DFT results

Calculations on the B_As defect in ordered In0.75Al0.25As in #215 (alloy with an ordered atomic arrangement) with HSE yield a zero phonon line (electron capture at charge -1) of 0.60 eV, a relaxation energy (electron capture at charge -1) of 0.23 eV, a mean phonon energy (electron capture at charge -1) of 31 meV, a lower bound on the Huang Rhys factor (electron capture at charge -1) of 7.5, a classical barrier to nonradiative capture (electron capture at charge -1) of 0.15 eV and an emission peak if radiative (electron capture at charge -1) of 0.38 eV.

Calculations on the Mg_Si defect in silicon carbodiimide nitride (Si2CN4) in #41 with HSE yield a zero phonon line (electron capture at charge -1) of 4.27 eV, a relaxation energy (electron capture at charge -1) of 1.05 eV, a mean phonon energy (electron capture at charge -1) of 100 meV, a lower bound on the Huang Rhys factor (electron capture at charge -1) of 10.5, a classical barrier to nonradiative capture (electron capture at charge -1) of 2.47 eV and an emission peak if radiative (electron capture at charge -1) of 3.22 eV.

Calculations on interstitial Co in wurtzite CdSe in P63mc with DD-RSH-CAM (remark: a lower state may be missing; this method missed its lab check on levels) yield a zero phonon line (hole capture at charge +1) of 1.92 eV, a relaxation energy (hole capture at charge +1) of 0.61 eV, an emission peak if radiative (hole capture at charge +1) of 1.32 eV and an emission width at 300 K (hole capture at charge +1) of 0.42 eV.

Calculations on interstitial W in diamond-cubic Ge in Fd-3m with r²SCAN with HSE06 band edges (remark: an unsure finite-size correction; a lower state may be missing; this method missed its lab check on levels) yield a zero phonon line (hole capture at charge 0) of 0.45 eV, a relaxation energy (hole capture at charge 0) of 0.43 eV, a mean phonon energy (hole capture at charge 0) of 14 meV, a lower bound on the Huang Rhys factor (hole capture at charge 0) of 31.1 and a classical barrier to nonradiative capture (hole capture at charge 0) of 0.00 eV.

Calculations on the Ni_i defect in bromellite (beryllium oxide) with HSE (remark: a lower state may be missing; this method missed its lab check on levels) yield a zero phonon line (hole capture at charge 0) of 5.35 eV, a relaxation energy (hole capture at charge 0) of 1.97 eV, a mean phonon energy (hole capture at charge 0) of 78 meV, a classical barrier to nonradiative capture (hole capture at charge 0) of 1.46 eV, an emission peak if radiative (hole capture at charge 0) of 3.39 eV and an emission width at 300 K (hole capture at charge 0) of 0.97 eV.

With DD-RSH-CAM, we obtain for the Cr_i defect in α-quartz silica in #154 (remark: a lower state may be missing; this method missed its lab check on levels) a zero phonon line (hole capture at charge +1) of 6.29 eV, a relaxation energy (hole capture at charge +1) of 1.39 eV, a mean phonon energy (hole capture at charge +1) of 80 meV, a lower bound on the Huang Rhys factor (hole capture at charge +1) of 17.3, a classical barrier to nonradiative capture (hole capture at charge +1) of 4.34 eV and an emission peak if radiative (hole capture at charge +1) of 4.91 eV.

Calculations on the Y_Ge defect in zinc-blende Ge0.5Si0.5 in #216 with DD-RSH-CAM (remark: not converged with the cell's size; a charge may not be stable; this method missed its lab check on levels) yield a zero phonon line (electron capture at charge 0) of 0.79 eV, a relaxation energy (electron capture at charge 0) of 0.25 eV, a mean phonon energy (electron capture at charge 0) of 21 meV, a lower bound on the Huang Rhys factor (electron capture at charge 0) of 11.6, a classical barrier to nonradiative capture (electron capture at charge 0) of 0.30 eV and an emission peak if radiative (electron capture at charge 0) of 0.54 eV.

Calculations on the I_Ge defect in ordered Ge0.25Si0.75 in #115 (alloy with an ordered atomic arrangement) with DD-RSH-CAM (remark: a charge may not be stable; this method missed its lab check on levels) yield a zero phonon line (electron capture at charge +2) of 0.68 eV, a relaxation energy (electron capture at charge +2) of 0.04 eV, an emission peak if radiative (electron capture at charge +2) of 0.64 eV and an emission width at 300 K (electron capture at charge +2) of 0.10 eV.

With DD-RSH-CAM, we obtain for the Na_i defect in zeta-niobium pentoxide (remark: a lower state may be missing; this method missed its lab check on levels) a zero phonon line (hole capture at charge 0) of 4.47 eV, a relaxation energy (hole capture at charge 0) of 0.82 eV, a mean phonon energy (hole capture at charge 0) of 92 meV, a lower bound on the Huang Rhys factor (hole capture at charge 0) of 8.9, a classical barrier to nonradiative capture (hole capture at charge 0) of 4.05 eV and an emission peak if radiative (hole capture at charge 0) of 3.65 eV.

With HSE, we obtain for the W_i defect in boron carbide (B4C) in #8 (remark: a lower state may be missing; a charge may not be stable; this method missed its lab check on levels) a zero phonon line (electron capture at charge +1) of 2.23 eV, a relaxation energy (electron capture at charge +1) of 0.14 eV, a mean phonon energy (electron capture at charge +1) of 93 meV, a lower bound on the Huang Rhys factor (electron capture at charge +1) of 1.5, a classical barrier to nonradiative capture (electron capture at charge +1) of 7.71 eV and an emission peak if radiative (electron capture at charge +1) of 2.08 eV.

With DD-RSH-CAM, we obtain for the Hf_B defect in Al7BN8 in #8 (alloy with an ordered atomic arrangement) (remark: a lower state may be missing; a charge may not be stable; this method missed its lab check on levels) a zero phonon line (hole capture at charge 0) of 5.12 eV, a relaxation energy (hole capture at charge 0) of 0.81 eV, a mean phonon energy (hole capture at charge 0) of 80 meV, a lower bound on the Huang Rhys factor (hole capture at charge 0) of 10.2, a classical barrier to nonradiative capture (hole capture at charge 0) of 5.71 eV and an emission peak if radiative (hole capture at charge 0) of 4.31 eV.

Calculations on the Ge_P defect in zinc-blende aluminum phosphide in #216 with r²SCAN with HSE06 band edges (remark: this method missed its lab check on levels) yield a zero phonon line (electron capture at charge 0) of 1.31 eV, a relaxation energy (electron capture at charge 0) of 0.32 eV, a mean phonon energy (electron capture at charge 0) of 44 meV, a lower bound on the Huang Rhys factor (electron capture at charge 0) of 7.2, a classical barrier to nonradiative capture (electron capture at charge 0) of 0.78 eV and an emission width at 300 K (electron capture at charge 0) of 0.33 eV.

With r²SCAN+rVV10 with HSE06 band edges, we obtain for the Si_S defect in 2H-molybdenum disulfide in #194 a zero phonon line (hole capture at charge -2) of 1.14 eV, a relaxation energy (hole capture at charge -2) of 0.14 eV, a mean phonon energy (hole capture at charge -2) of 39 meV, a lower bound on the Huang Rhys factor (hole capture at charge -2) of 3.5, a classical barrier to nonradiative capture (hole capture at charge -2) of 1.82 eV and an emission width at 300 K (hole capture at charge -2) of 0.22 eV.

With HSE, we obtain for the Mo_Cd defect in zinc-blende cadmium sulfide in #216 a zero phonon line (hole capture at charge +1) of 1.33 eV, a relaxation energy (hole capture at charge +1) of 0.59 eV, a mean phonon energy (hole capture at charge +1) of 33 meV, a lower bound on the Huang Rhys factor (hole capture at charge +1) of 17.5, a classical barrier to nonradiative capture (hole capture at charge +1) of 0.24 eV and an emission peak if radiative (hole capture at charge +1) of 0.74 eV.

With DD-RSH-CAM, we obtain for the Rh_La defect in hexagonal lanthanum oxide a zero phonon line (electron capture at charge 0) of 3.49 eV, a relaxation energy (electron capture at charge 0) of 1.02 eV, a mean phonon energy (electron capture at charge 0) of 71 meV, a lower bound on the Huang Rhys factor (electron capture at charge 0) of 14.3, a classical barrier to nonradiative capture (electron capture at charge 0) of 1.50 eV and an emission peak if radiative (electron capture at charge 0) of 2.47 eV.

Calculations on interstitial W in rhombohedral YOF in R-3m with HSE (remark: a lower state may be missing; this method missed its lab check on levels) yield a zero phonon line (electron capture at charge +3) of 3.96 eV, a relaxation energy (electron capture at charge +3) of 0.90 eV, a mean phonon energy (electron capture at charge +3) of 59 meV, a lower bound on the Huang Rhys factor (electron capture at charge +3) of 15.2, a classical barrier to nonradiative capture (electron capture at charge +3) of 2.60 eV and an emission peak if radiative (electron capture at charge +3) of 3.06 eV.

Calculations on the Cr_Zr defect in ordered Hf0.5Zr0.5O2 in #2 (alloy with an ordered atomic arrangement) with HSE (remark: this method missed its lab check on levels) yield a zero phonon line (electron capture at charge 0) of 3.94 eV, a relaxation energy (electron capture at charge 0) of 1.26 eV, a mean phonon energy (electron capture at charge 0) of 78 meV, a lower bound on the Huang Rhys factor (electron capture at charge 0) of 16.2, a classical barrier to nonradiative capture (electron capture at charge 0) of 1.43 eV and an emission peak if radiative (electron capture at charge 0) of 2.69 eV.

With HSE, we obtain for the La_Ge defect in cristobalite-like germanium diselenide in #122 (remark: a charge may not be stable; not checked against measurements) a zero phonon line (electron capture at charge 0) of 1.65 eV, a relaxation energy (electron capture at charge 0) of 0.83 eV, a mean phonon energy (electron capture at charge 0) of 16 meV, a lower bound on the Huang Rhys factor (electron capture at charge 0) of 51.1, a classical barrier to nonradiative capture (electron capture at charge 0) of 0.20 eV and an emission peak if radiative (electron capture at charge 0) of 0.82 eV.

With DD-RSH-CAM, we obtain for the B_i defect in hafnium silicate (HfSiO4) in #141 (remark: a lower state may be missing; a charge may not be stable; this method missed its lab check on levels) a zero phonon line (hole capture at charge -2) of 7.07 eV, a relaxation energy (hole capture at charge -2) of 1.67 eV, an emission peak if radiative (hole capture at charge -2) of 5.40 eV and an emission width at 300 K (hole capture at charge -2) of 0.86 eV.

With DD-RSH-CAM, we obtain for the C_i defect in ordered In0.125Al0.875N in #8 (alloy with an ordered atomic arrangement) (remark: a lower state may be missing; this method missed its lab check on levels) a zero phonon line (electron capture at charge +2) of 2.67 eV, a relaxation energy (electron capture at charge +2) of 1.60 eV, a mean phonon energy (electron capture at charge +2) of 120 meV, a classical barrier to nonradiative capture (electron capture at charge +2) of 0.18 eV, an emission peak if radiative (electron capture at charge +2) of 1.06 eV and an emission width at 300 K (electron capture at charge +2) of 1.04 eV.

Calculations on the C_O defect in bixbyite indium oxide in #206 with HSE (remark: a charge may not be stable) yield a zero phonon line (hole capture at charge +3) of 2.36 eV, a relaxation energy (hole capture at charge +3) of 1.40 eV, an emission peak if radiative (hole capture at charge +3) of 0.97 eV and an emission width at 300 K (hole capture at charge +3) of 0.91 eV.

With r²SCAN with HSE06 band edges, we obtain for the Cu_Si defect in beta-silicon carbide (remark: this method missed its lab check on levels) a zero phonon line (hole capture at charge -1) of 1.59 eV, a relaxation energy (hole capture at charge -1) of 0.23 eV, a mean phonon energy (hole capture at charge -1) of 77 meV, a lower bound on the Huang Rhys factor (hole capture at charge -1) of 3.0, a classical barrier to nonradiative capture (hole capture at charge -1) of 1.98 eV and an emission width at 300 K (hole capture at charge -1) of 0.33 eV.

With r²SCAN with HSE06 band edges, we obtain for the Cr_B defect in cubic boron arsenide in #216 (remark: this method missed its lab check on levels) a zero phonon line (electron capture at charge +1) of 1.19 eV.

With r²SCAN with HSE06 band edges + a polaron self-interaction correction, we obtain for Ca on Zr's site in ZrO2 in Pca21 (remark: a charge may not be stable) a zero phonon line (electron capture at charge -1) of 4.48 eV, a relaxation energy (electron capture at charge -1) of 1.11 eV, a mean phonon energy (electron capture at charge -1) of 55 meV, a lower bound on the Huang Rhys factor (electron capture at charge -1) of 20.1, a classical barrier to nonradiative capture (electron capture at charge -1) of 2.55 eV and an emission width at 300 K (electron capture at charge -1) of 0.66 eV.

Calculations on the Mg_i defect in tetragonal perovskite lead titanate with HSE (remark: a lower state may be missing; this method missed its lab check on levels) yield a zero phonon line (hole capture at charge +1) of 2.66 eV, a relaxation energy (hole capture at charge +1) of 0.88 eV, a mean phonon energy (hole capture at charge +1) of 81 meV, a lower bound on the Huang Rhys factor (hole capture at charge +1) of 10.8, a classical barrier to nonradiative capture (hole capture at charge +1) of 0.91 eV and an emission peak if radiative (hole capture at charge +1) of 1.78 eV.

Calculations on the K_In defect in zinc-blende indium phosphide in #216 with HSE (remark: a charge may not be stable; not converged with the cell's size) yield a zero phonon line (electron capture at charge 0) of 0.72 eV, a relaxation energy (electron capture at charge 0) of 0.81 eV, a mean phonon energy (electron capture at charge 0) of 17 meV, a lower bound on the Huang Rhys factor (electron capture at charge 0) of 47.7 and a classical barrier to nonradiative capture (electron capture at charge 0) of 0.00 eV.

With DD-RSH-CAM, we obtain for the N_C defect in cubic diamond (carbon) (remark: this method missed its lab check on levels) a zero phonon line (hole capture at charge 0) of 3.61 eV, a relaxation energy (hole capture at charge 0) of 1.35 eV, a mean phonon energy (hole capture at charge 0) of 72 meV, a lower bound on the Huang Rhys factor (hole capture at charge 0) of 18.7, a classical barrier to nonradiative capture (hole capture at charge 0) of 0.95 eV and an emission peak if radiative (hole capture at charge 0) of 2.26 eV.

With DD-RSH-CAM, we obtain for the C_i defect in α-silicon nitride in #159 (remark: a lower state may be missing; this method missed its lab check on levels) a zero phonon line (hole capture at charge -1) of 3.67 eV, a relaxation energy (hole capture at charge -1) of 1.32 eV, an emission peak if radiative (hole capture at charge -1) of 2.35 eV and an emission width at 300 K (hole capture at charge -1) of 0.92 eV.

With r²SCAN with HSE06 band edges, we obtain for the Cr_Ti defect in tausonite (strontium titanate) (remark: this method missed its lab check on levels) a zero phonon line (electron capture at charge 0) of 1.70 eV, a relaxation energy (electron capture at charge 0) of 0.74 eV, a mean phonon energy (electron capture at charge 0) of 83 meV, a lower bound on the Huang Rhys factor (electron capture at charge 0) of 8.9, a classical barrier to nonradiative capture (electron capture at charge 0) of 0.31 eV and an emission width at 300 K (electron capture at charge 0) of 0.61 eV.

With DD-RSH-CAM, we obtain for interstitial Au in zinc-blende AlAs in F-43m (remark: a lower state may be missing; a charge may not be stable; this method missed its lab check on levels) a zero phonon line (hole capture at charge 0) of 1.72 eV, a relaxation energy (hole capture at charge 0) of 0.32 eV, a mean phonon energy (hole capture at charge 0) of 29 meV, a classical barrier to nonradiative capture (hole capture at charge 0) of 1.51 eV, an emission peak if radiative (hole capture at charge 0) of 1.40 eV and an emission width at 300 K (hole capture at charge 0) of 0.32 eV.

Calculations on the Au_Ga defect in wurtzite gallium nitride in #186 with DD-RSH-CAM yield a zero phonon line (hole capture at charge -1) of 1.92 eV, a relaxation energy (hole capture at charge -1) of 0.46 eV, a mean phonon energy (hole capture at charge -1) of 59 meV, a lower bound on the Huang Rhys factor (hole capture at charge -1) of 7.8, a classical barrier to nonradiative capture (hole capture at charge -1) of 1.16 eV and an emission peak if radiative (hole capture at charge -1) of 1.46 eV.

Calculations on Zr on Ge's site in Ge4Se3S in P-1 (an ordered alloy, on the 2i site with 1 S + 2 Se neighbours at a mean 2.53 Å) with DD-RSH-CAM (remark: a lower state may be missing) yield a zero phonon line (electron capture at charge +2) of 0.89 eV, a relaxation energy (electron capture at charge +2) of 0.19 eV, a mean phonon energy (electron capture at charge +2) of 22 meV, a lower bound on the Huang Rhys factor (electron capture at charge +2) of 8.8, a classical barrier to nonradiative capture (electron capture at charge +2) of 0.62 eV and an emission peak if radiative (electron capture at charge +2) of 0.69 eV.